{"compound": "hexagonal lanthanum oxide", "system": "substitutional Si impurity at the La site neighboring a substitutional N impurity at the O site, charge -1, spin 1/2, on the O site with 4 La at a mean 2.39 Å, about C1 symmetry, nucleus: La with 7 O at 2.33 to 2.85 Å, 3.76 Å from the atom with the most spin", "method": "DFT-HSE06", "remark": "this charge is never the stable one; the cell is far too small for this state; the isotropic part lacks core polarization", "smallest-magnitude principal value of the ¹³⁹La hyperfine tensor [MHz]": 50.3, "intermediate-magnitude principal value of the HFC tensor A(¹³⁹La) [MHz]": 55.6, "largest-magnitude principal value of the ¹³⁹La hyperfine tensor [MHz]": 69.2}